Calculations on Sr3ZrTi2O9 (P4/mmm) (+2% biaxial strain in the (110) plane) with DFT (r2SCAN) yield a strain normal to the (110) plane of -1.272 %.
With DFT (PBEsol), we obtain for ZrSiS (P4/nmm) (-0.8% biaxial strain in the (110) plane) a strain normal to the (110) plane of 0.325 %.
Calculations on Ti3NbN4 (I4/mmm) (under biaxial strain of +1% in the (110) plane) with DFT (PBE) yield a strain normal to the (110) plane of -0.660 %.
With DFT (PBEsol), we obtain for CaTl2Si2 (P4mm) (under biaxial strain of -0.5% in the (110) plane) a strain normal to the (110) plane of 0.308 %.
Calculations on Y2ScInN4 (I4/mmm) (under biaxial strain of +2% in the (110) plane) with DFT (PBE) yield a strain normal to the (110) plane of -0.997 %.
With DFT (r2SCAN), we obtain for ThAu2Al2 (P4/nmm) (under biaxial strain of -1.5% in the (110) plane) a strain normal to the (110) plane of 1.581 %.
With DFT (r2SCAN), we obtain for Al4PSbAs2 (I-4) (under biaxial strain of +1.6% in the (110) plane) a strain normal to the (110) plane of -0.877 %.
Calculations on tetragonal PbTiO3 (P4mm) (-2.4% biaxial strain in the (110) plane) with DFT (PBE) yield a strain normal to the (110) plane of 1.097 %.